Mo(110) (bare) vs. AlN(0001) (top Al atoms: 75% NH2, 25% NH3), initial uptake of bis(ethylbenzene)molybdenum with no inhibitor, partial pressure of the precursor: 10 Pa / transition-state theory on optB88-vdW//r²SCAN+rVV10 (no better than guessing on published processes) (remark: r2SCAN+rVV10 missed its lab check on sticking probabilities; first steps on ideal surfaces, not a film's selectivity; this approach missed its lab check on selectivity; uptake on AlN is rough; uptake on Mo(110) may be too high) / log10 of the uptake rate on Mo(110) over that on AlN (150 °C) 12.1 / log10 of the uptake rate on Mo(110) over that on AlN (250 °C) 11.1 / log10 of the uptake rate on Mo(110) over that on AlN (350 °C) 10.4